Simulation summary

P_Se defect in freestanding single-layer 2H-WSe₂ at +4% biaxial strain by rev-vdW-DF2 (remark: such values missed their lab check) -> trap level Et − Ev (+/0) -0.23 eV, trap depth Ec − Et (+/0) 1.32 eV, vacuum-referenced (+1/0) charge transition level -5.65 eV, trap level Et − Ev (0/−) 0.55 eV, trap depth Ec − Et (0/−) 0.54 eV, vacuum-referenced (0/-1) charge transition level -4.87 eV
GaAl₃P₄ in No. 215, Ir dopant on a Ga site, ordered alloy by r2SCAN with HSE06 band edges (remark: spin-orbit coupling matters here, and is left out; less sure for a partly filled d or f shell) -> trap level Et − Ev (2+/+) 0.39 eV, trap depth Ec − Et (2+/+) 1.92 eV, trap level Et − Ev (+/0) 1.03 eV, trap depth Ec − Et (+/0) 1.28 eV, trap level Et − Ev (0/−) 1.46 eV, trap depth Ec − Et (0/−) 0.85 eV
Ga₃AlP₄ in No. 215, vanadium dopant on a Ga site, ordered alloy by DD-RSH-CAM (remark: less sure for a partly filled d or f shell; this method missed its lab check) -> trap level Et − Ev (0/−) 1.65 eV, trap depth Ec − Et (0/−) 0.72 eV
MgO in Fm-3m, Sc on Mg's site next to a vacancy of Mg, in its lowest form at each charge by DD-r2SCAN (remark: not checked against measurements) -> trap level Et − Ev (0/−) 1.86 eV, d(ET − EV)/dp, 0/-1 level 2 meV/GPa, shift per unit pressure of the (0/-1) trap depth measured from the conduction band edge, EC − ET 63 meV/GPa
an adatom of F on the Se face on free-standing monolayer WSSe (Janus 2H) by r2SCAN+rVV10 with spin–orbit coupling (remark: such values missed their lab check) -> trap level Et − Ev (+/0) -0.43 eV, trap depth Ec − Et (+/0) 2.01 eV, vacuum-referenced (+1/0) charge transition level -5.86 eV, trap level Et − Ev (0/−) 0.32 eV, trap depth Ec − Et (0/−) 1.26 eV, vacuum-referenced (0/-1) charge transition level -5.10 eV
gallium nitride (GaN), S–vacancy defect pair (S_{N}–V_{Ga}), most favourable atomic arrangement for each defect charge by r2SCAN meta-GGA (remark: not checked against measurements) -> trap level Et − Ev (0/−) 1.03 eV, d(ET − EV)/dp, 0/-1 level -2 meV/GPa, shift per unit pressure of the (0/-1) trap depth measured from the conduction band edge, EC − ET 37 meV/GPa
zircon-type ZrSiO₄, interstitial Mn atom by DD-RSH-CAM (remark: a lower state may be missing; less sure for a partly filled d or f shell; a charge may not be stable; the carriers may be the host's own; this method missed its lab check) -> trap level Et − Ev (0/−) 7.93 eV, trap depth Ec − Et (0/−) 0.07 eV
Al4Sb3As in P-43m, Cu on Al's site, an ordered alloy by HSE06 hybrid DFT (remark: spin-orbit coupling matters here, and is left out; less sure for a partly filled d or f shell; this method missed its lab check) -> trap level Et − Ev (0/−) 0.33 eV, trap depth Ec − Et (0/−) 1.10 eV, trap level Et − Ev (−/2−) 0.84 eV, trap depth Ec − Et (−/2−) 0.58 eV
ZnTe in F-43m, Sn on Zn's site, net spin 1 μB at charge +1 and 0 μB at charge 0 by HSE06 hybrid DFT -> trap level Et − Ev (+/0) 1.05 eV, trap depth Ec − Et (+/0) 1.19 eV
alpha-quartz germania in No. 152, F–F defect pair (F_{O}–F_{O}), most favourable atomic arrangement for each defect charge by DD-r2SCAN (remark: the pair may not be bound; its two charges lie on unlike sites or axes; not checked against measurements) -> trap level Et − Ev (0/2−) 6.76 eV, d(ET − EV)/dp, 0/-2 level -20 meV/GPa, shift per unit pressure of the (0/-2) trap depth measured from the conduction band edge, EC − ET 68 meV/GPa
Mg3CdTe4 in P-43m, interstitial Pt, an ordered alloy by DD-RSH-CAM (remark: a lower state may be missing; spin-orbit coupling matters here, and is left out; less sure for a partly filled d or f shell; a charge may not be stable; this method missed its lab check) -> trap level Et − Ev (2+/+) 0.20 eV, trap depth Ec − Et (2+/+) 3.15 eV, trap level Et − Ev (0/−) 3.24 eV, trap depth Ec − Et (0/−) 0.11 eV, trap level Et − Ev (−/2−) 3.34 eV, trap depth Ec − Et (−/2−) 0.02 eV
Ir atom inserted into amorphous Si₂N₂O, cell average, taking the minimum-energy configuration from each cell by r2SCAN+rVV10 on r2SCAN geometries (remark: not checked against measurements; a learned potential made the glass; the guest binds to a flaw of the glass in some cells) -> trap level Et − Ev (+/0) 0.35 eV, trap level Et − Ev (0/−) 1.54 eV